Calculated properties

At the WC level, Ca2Cu3O5 in Cmmm shows a ΔH_f of -1.61 eV atom⁻¹.

At the LDA level, Ca2YAu3 in Cmmm (remark: doubtful: it includes the strain energy of another functional's geometry) shows a ΔH_f of -0.82 eV atom⁻¹.

According to HSE06, IrBi2 in C2/m (remark: doubtful: it includes the strain energy of another functional's geometry) has a ΔH_f of -0.08 eV atom⁻¹.

At the HSE06 level, Al5InPAs5 in R3 shows a ΔH_f of -0.59 eV atom⁻¹.